PBE0-D3(BJ)/SMD//B3LYP-D4 run on wet chemical oxidation of the Al-P bond in AlP (cluster model AlCl₂(H₂O)-PH₂) by aqueous Br₂, 3 additional explicit water molecules, 1 M etchant, stepwise oxidation (remark: this method missed its lab check; no saddle was found, so a constrained structure stands in for it; includes the metal's uptake of water; the metal may hold too few waters) finished: Gibbs energy of TS-1 relative to the free reactants, P-Br forms and Br-Br breaks, at 25 °C = -5.9 kJ mol⁻¹
DLPNO-CCSD(T)/CBS//B3LYP-D4 plus ωB97M-V/SMD solvation run on acid hydrolysis of the Si–O bond in the SiO₂ cluster model Si(OSiH₃)F₂-OSiH₃ by aqueous H₃O⁺, 1 further explicit water, etchant at 1 mol/L, associative path (remark: this method missed its lab check; in ωB97M-V/SMD it lies below a neighboring minimum, so is no barrier from that side; with so few waters the separated reactants lie too high, so the etchant seems too reactive) finished: first transition-state free energy referenced to the reactants at infinite separation (silicon–oxygen bond formation, 25 °C) = 87.3 kJ mol⁻¹
r²SCAN-D4/SMD//B3LYP-D4 run on neutral aqueous hydrolysis of SiF₃–NHBH₂ (a cluster mimicking SiBN) at the Si–N bond, neat H₂O, associative path, 3 added explicit H₂O (remark: this method missed its lab check; no saddle was found, so a constrained structure stands in for it; in ωB97M-V/SMD it lies below a neighboring minimum, so is no barrier from that side) finished: first transition-state free energy referenced to the reactants at infinite separation (silicon–oxygen bond formation, 25 °C) = 19.2 kJ mol⁻¹
r²SCAN-D4/SMD//B3LYP-D4 run on aqueous oxidation of the Si-Si bond of SiF3-SiH2PH2 (a cluster model of phosphorus-doped silicon) by HO2⁻, 3 additional explicit water molecules, 1 M etchant, stepwise oxidation (remark: this method missed its lab check; no saddle was found, so a constrained structure stands in for it) finished: first transition-state free energy referenced to the reactants at infinite separation (silicon–oxygen bond formation, 25 °C) = 16.8 kJ mol⁻¹
LC-ωPBE-D3(BJ)/SMD//B3LYP-D4 run on the aqueous cleavage of the Si-Si bond of SiF3-SiF3 (a cluster model of silicon) by F⁻, 3 further explicit waters, etchant at 1 mol/L, associative path (remark: this method missed its lab check; no saddle was found, so a constrained structure stands in for it) finished: ΔG‡(TS1) vs. separated reactants (Si–O formation + H transfer, 25 °C) = 21.4 kJ mol⁻¹
r²SCAN-D4/SMD//B3LYP-D4 run on wet-etch step in which aqueous F⁻ together with NH₄⁺ breaks the Si-Ge bond of SiH(GeH₃)₂-GeH₃ (cluster model for SiGe), 3 additional explicit water molecules, 1 M preassociated etchant, associative pathway (remark: this method missed its lab check; no saddle was found, so a constrained structure stands in for it; in ωB97M-V/SMD it lies below a neighboring minimum, so is no barrier from that side) finished: first transition-state free energy referenced to the reactants at infinite separation (silicon–fluorine bond formation, 25 °C) = 57.7 kJ mol⁻¹
ωB97M-V/SMD//B3LYP-D4 run on H₃PO₄-mediated Si–O bond scission in the SiO₂ model cluster SiF₃-OSi(OH)₃ in water, 1 further explicit water, etchant at 1 mol/L, associative path (remark: this method missed its lab check; no saddle was found, so a constrained structure stands in for it) finished: first transition-state free energy referenced to the reactants at infinite separation (silicon–oxygen bond formation, 25 °C) = 17.5 kJ mol⁻¹
DLPNO-CCSD(T)/CBS//B3LYP-D4 plus ωB97M-V/SMD solvation run on Si-Si cleavage reaction between F⁻(aq) and the SiH₂(SiH₃)-SiH₃ cluster model of silicon, no additional explicit waters, 1 M etchant, associative pathway (remark: this method missed its lab check; no saddle was found, so a constrained structure stands in for it; with so few waters the separated reactants lie too high, so the etchant seems too reactive) finished: first transition-state free energy referenced to the reactants at infinite separation (silicon–fluorine bond formation, 25 °C) = 7.1 kJ mol⁻¹, G(TS2) − G(separated reactants) for the Si–Si bond-breaking step at 25 °C = 28.3 kJ mol⁻¹
ωB97M-V/C-PCM//B3LYP-D4 run on aqueous-phase scission by HF of the In–N linkage in the [In(OH)₃–NH₂]⁻ cluster representing InN in basic solution, 3 additional explicit waters, etchant concentration 1 mol/L, via initial coordination of the entering group to the metal (remark: this method missed its lab check; includes the metal's uptake of water; the metal may hold too few waters) finished: first transition-state free energy referenced to the reactants at infinite separation (indium–fluorine bond formation, 25 °C) = -66.2 kJ mol⁻¹, free energy of the product complex with respect to the isolated reactants at 25 °C = -81.9 kJ mol⁻¹
r²SCAN-D4/SMD//B3LYP-D4 run on the aqueous oxidation of the Ge-Si bond of Ge(SiH3)(OH)2-SiH3 (a cluster model of SiGe) by HO2⁻, no further explicit waters, etchant at 1 mol/L, multistep oxidation (remark: this method missed its lab check; with so few waters the separated reactants lie too high, so the etchant seems too reactive) finished: first transition-state free energy referenced to the reactants at infinite separation (silicon–oxygen bond formation, 25 °C) = -9.0 kJ mol⁻¹
ωB97M-V/C-PCM//B3LYP-D4 run on the aqueous cleavage of the Si-C bond of SiF3-C6H5 (a cluster model of a low-k film, as made or after a plasma) by F⁻, 3 further explicit waters, etchant at 1 mol/L, associative path (remark: this method missed its lab check; no saddle was found, so a constrained structure stands in for it) finished: first transition-state free energy referenced to the reactants at infinite separation (silicon–fluorine bond formation, 25 °C) = 39.6 kJ mol⁻¹
LC-ωPBE-D3(BJ)/SMD//B3LYP-D4 run on H₃O⁺-assisted scission of the Hf–O bond of Hf(OH)₃–OTi(OH)₃, a cluster model of doped or mixed HfO₂, by HF in aqueous solution, via initial addition of the incoming ligand to the metal, 1 M etchant as a preformed complex, 3 added explicit waters (remark: this method missed its lab check; includes the metal's uptake of water; the metal may hold too few waters; forms with a further bridge, which can be much lower, were left out) finished: first transition-state free energy referenced to the reactants at infinite separation (hafnium–fluorine bond formation, 25 °C) = -59.4 kJ mol⁻¹, ΔG(INT1) at 25 °C relative to separated reactants (scissile bond intact, incoming non-water ligand coordinated to the metal) = -141.8 kJ mol⁻¹, G_rel of intermediate 2 after coordination of a new non-water ligand to the metal and before bond cleavage (25 °C, reference: separated reactants) = -124.7 kJ mol⁻¹, G(TS3, Hf-O breaking) − ΣG(isolated reactants) at 25 °C = -68.7 kJ mol⁻¹
PBE0-D3(BJ)/SMD//B3LYP-D4 run on the aqueous oxidation of the Ge-Si bond of GeH2F-SiH3 (a cluster model of SiGe) by H2O2, 3 further explicit waters, etchant at 1 mol/L, multistep oxidation (remark: this method missed its lab check; in ωB97M-V/SMD it lies below a neighboring minimum, so is no barrier from that side) finished: ΔG‡(TS1) vs. separated reactants (Si–O formation + H transfer, 25 °C) = 62.7 kJ mol⁻¹
PBE0-D3(BJ)/SMD//B3LYP-D4 run on the aqueous cleavage of the Si-Cl bond of Si(SiH3)3-Cl (a cluster model of silicon after a halogen's etch) by OH⁻, 4 further explicit waters, etchant at 1 mol/L, associative path (remark: this method missed its lab check; no saddle was found, so a constrained structure stands in for it) finished: first transition-state free energy referenced to the reactants at infinite separation (silicon–oxygen bond formation, 25 °C) = 34.7 kJ mol⁻¹
ωB97M-V/C-PCM//B3LYP-D4 run on aqueous-phase scission of the silicon–nitrogen bond in SiF₃-N(CH₃)₂ (a molecular model for SiCN) by the F⁻ ion, with 3 extra explicit water molecules and 1 M etchant, via an associative route (remark: this method missed its lab check; in ωB97M-V/SMD it lies below a neighboring minimum, so is no barrier from that side) finished: first transition-state free energy referenced to the reactants at infinite separation (silicon–fluorine bond formation, 25 °C) = 42.5 kJ mol⁻¹, Gibbs free energy of TS2 (Si–O bond formation) relative to the separated reactants at 25 °C = 7.0 kJ mol⁻¹, Gibbs free energy of TS3 (3 H transfers) relative to the separated reactants at 25 °C = 6.7 kJ mol⁻¹
ωB97M-V/SMD//B3LYP-D4 run on SiF₃-Si(SiH₃)₂GeH₃ as a SiGe cluster model, Si-Si bond oxidized by HO₂⁻(aq), 3 additional explicit water molecules, 1 M etchant, stepwise oxidation (remark: this method missed its lab check; no saddle was found, so a constrained structure stands in for it) finished: first transition-state free energy referenced to the reactants at infinite separation (silicon–oxygen bond formation, 25 °C) = 23.8 kJ mol⁻¹